* amorphous Al$_2$O$_3$ (7.2 F nm⁻²), reaction Al(Me2amd)2* + F* + H(Me2amd)(g) → Al(Me2amd)3* + HF(g) (Me2amd = N,N'-dimethylacetamidinate) at a top Al atom (originally bonded to 2 O and 2 F), simulation cell with a 1.11 nm² cross-section parallel to the surface: ωB97M-V//r2SCAN+rVV10 (remark: not checked against measurements; crowded by its periodic images; one patch of a glass that a learned potential made; the surface is metastable, as it has a lower form) reaction energy of ligand uptake 0.74 eV
* diamond (carbon), substitutional Cu atom (CuC), defect charge -1, spin moment 2 μ$_B$, concentration 1·10²⁰ cm⁻³, RTA solution at T = 300 K, neglecting scattering by free electrons and holes: PBEsol (partly with r2SCAN force constants) + T-matrix and Boltzmann transport (remark: the same calculation in r2SCAN missed its lab check on dopants that give free carriers; leaves out scattering by the defect's spin or reorientation; rough, as its spin state depends on the k-points) frequency at which the cumulative κ$_L$ reaches 50% of its total 12 THz, cutoff phonon mean free path for 50% accumulation of κ$_{lat}$ 100 nm
* SiC (carborundum) (P6$_3$mc, hexagonal), 4H polytype, [2$\bar{1}$$\bar{1}$0] uniaxial compression, all other stress components zero: DFT-PBEsol (remark: past the first instability in r2SCAN) compressive true stress σ$_{true}$ at 18% compressive strain 122.1 GPa, compressive true stress σ$_{true}$ at 19.2% compressive strain 125.6 GPa, compressive true stress σ$_{true}$ at 20% compressive strain 124.1 GPa, compressive true stress σ$_{true}$ at 20.5% compressive strain 121.1 GPa, compressive true stress σ$_{true}$ at 21% compressive strain 118.8 GPa, compressive true stress σ$_{true}$ at 22% compressive strain 108.6 GPa
* dissociation of adsorbed COOH into adsorbed CO$_2$ and H on O-precovered Mo(110) (10.7 O atoms per nm²), 1.12 nm² of surface per periodic cell: r2SCAN+rVV10//rev-vdW-DF2 (remark: the same calculation in rev-vdW-DF2 missed its lab check on clean surfaces' barriers; the layer rearranges into a lower form than its reference; the layer has a lower arrangement that the search missed; the barrier may be far too high, as the path may not begin at the reactant's lowest pose; the layer rearranges into a higher form than its reference, and a lower one may exist) E$_a$,rev (from separately adsorbed products) 1.33 eV
* clean Ge(001)-2×1, reaction PH3(g) → PH2* + H* (dissociative adsorption; PH2 goes to the Ge atom and H to the Sn atom) at the two atoms of one dimer (bare Ge and bare Sn), 2.56 nm² cell: HSE06-D3(BJ)//r2SCAN+rVV10 (remark: r2SCAN+rVV10 missed its lab check on barriers) activation energy with respect to the adsorbed reactant 1.23 eV, E$_{TS}$ − E(separated reactants) 0.05 eV, reverse reaction barrier 1.31 eV
* Mo_5 cluster on monolayer WS$_2$, adsorbed without reacting with the surface: r2SCAN+rVV10 (remark: this method missed its lab check; rests on an intact structure that is metastable against reacting with the surface) energy of the heaped or upright form less the flat-lying form -1.75 eV
* a CuInP2S6-type monolayer of CuInP2S6, at +4% biaxial strain, relaxed from a polar start, dipole pointing up: DFT (LDA) (remark: not checked against measurements) in-plane lattice constant 6.225 Å, out-of-plane distance Δz between the two surface atomic planes 3.28 Å, out-of-plane 2D polarization (positive upward) 3.860 pC/m, electrostatic potential difference (top vacuum minus bottom vacuum) 0.436 V, mean in-plane 2D stress (positive if tensile) 3.07 N/m
* amorphous In-Ga-Zn oxide (In:Ga:Zn = 2:1:1), O atom (neighbours Ga at 1.84 Å (which has 4 O), Zn at 2.19 Å (4 O), In at 2.26 Å (5 O), In at 2.35 Å (5 O); 2.91 Å from the defect) at an O vacancy (charge 0; the missing O was bonded to 2 In, 1 Ga and 1 Zn; nearest metals Ga at 1.7 Å, In at 2.0 Å, In at 2.2 Å, Zn at 2.2 Å and Zn at 3.1 Å): r2SCAN with half a core hole (remark: such values missed their lab check; a learned potential made the glass; it may ionize in a larger cell) O K-edge XANES onset shift (same atom, with defect minus without) -0.30 eV, O K-edge XAS centroid shift vs. the same atom in the defect-free structure 0.01 eV
* Ti(C$_2$H$_5$)(CH$_3$)Cl$_2$* ⟶ Ti(C$_2$H$_4$)(CH$_3$)Cl$_2$* + H* at the Al-terminated (110) facet of γ-phase TiAl: rev-vdW-DF2 (remark: this method missed its lab check; further bonds break past the saddle) forward activation barrier from the adsorbed reactant 0.98 eV
* alpha-quartz silicon(IV) oxide, Sn–H complex (Sn$_{\mathrm{Si}}$–H$_{\mathrm{i}}$), charge -1, C1 symmetry, atom: the defect's H, with 1 O as neighbours: DFT-r2SCAN largest wavenumber from the one-atom partial Hessian (rest of the lattice frozen) 3072 cm⁻¹, second-highest vibrational wavenumber from the single-atom partial Hessian (all other atoms frozen) 1002 cm⁻¹, lowest vibrational wavenumber from the single-atom partial Hessian (all other atoms frozen) 840 cm⁻¹
* gas-phase reaction Sc(OtBu)3 → Sc(OH)(OtBu)2 + Me2C=CH2: r2SCAN-D4//PBE0-D3(BJ) (remark: not checked against measurements) enthalpy of reaction at 298 K 71.5 kJ mol⁻¹
* tetragonal (P42/nmc) HfO2 with Gd on 6.25% of the cation sites and compensating vacancies on 1.56% of the O sites, clamped to the polar phase's (111) plane at -2% biaxial strain, in its own lowest orientation, one quasi-random Hf30Gd2O63 cell: DFT (LDA) (remark: not checked against measurements; the tetragonal cell is distorted, and is tetragonal only on average) smallest pseudocubic lattice constant 5.027 Å, intermediate axis length of the pseudocubic unit cell 5.043 Å, long-axis lattice parameter of the pseudocubic cell 5.145 Å
* β-trisilicon tetranitride (P6$_3$/m, hexagonal), P–vacancy complex (PSi–VN), minimum-energy configuration at every charge state: DFT-HSE06 (remark: not checked against measurements) ΔE$_f$ (q = 0) at a hydrostatic volume change ΔV/V$_0$ = -1.5% -100 meV, ΔE$_f$ (q = 0) at a hydrostatic volume change ΔV/V$_0$ = +1.5% 84 meV, ΔE$_{form}$ (-2% biaxial strain, (001) plane, q = 0) -551 meV, ΔE$_{form}$ (+2% biaxial strain, (001) plane, q = 0) 343 meV, formation energy at -1% strain under [100] uniaxial stress relative to the unstrained crystal, charge state 0, energetically most favourable orientation -102 meV, formation energy at +1% strain under [100] uniaxial stress relative to the unstrained crystal, charge state 0, energetically most favourable orientation 28 meV
* SiH$_2$SiH$_2$* → 2 SiH$_2$* on Si-terminated Mo$_5$Si$_3$(110): rev-vdW-DF2 (remark: the saddle has no imaginary mode on a rigid slab) breaking Si–Si bond length in the transition state 2.94 Å, q$_{Bader}$(ads) at the TS -0.41 e, ZPE correction to the forward barrier -0.05 eV
* amorphous In-Ga-Zn-O (In:Ga:Zn = 1:1:2), Ga atom (bonded to 5 O; 3.74 Å from the defect) at interstitial H (charge -1; as H on metal; nearest metals Zn at 1.5 Å, In at 2.0 Å, In at 3.3 Å, Zn at 3.6 Å and In at 3.7 Å): DFT-r2SCAN (remark: such values missed their lab check; a learned potential made the glass; usually not the lowest form at this charge; includes a lasting rearrangement of the glass) gallium-71 quadrupolar coupling C_Q -20.8 MHz, EFG asymmetry parameter η 0.74
* Si(100)-(2×1), with one OH and one H on each dimer, and every OH on the same side of the row, Si atom (in a molecule with no bond to the surface; bonded to N and 3 C) of intact adsorbed SiMe3(NMe2), coverage 0.85 per nm²: r2SCAN ΔSCF on r2SCAN+rVV10 geometries (remark: its lab check passed, but had no case like this) binding energy E$_b$ of the silicon 2p3/2 level with respect to the vacuum level of the surface without adsorbates (calibrated to one measured line) 105.45 eV, binding energy offset of the silicon 2p3/2 photoemission peak from the substrate's own peak 1.88 eV, Si 2p3/2 initial-state shift vs. the substrate line -0.08 eV, core-hole screening contribution to the Si 2p3/2 BE shift relative to the substrate signal 1.96 eV